First-principles data

## AgAsI2F6 (P2/m)
DFT (r2SCAN) results
net moment: 0.00 μB per atom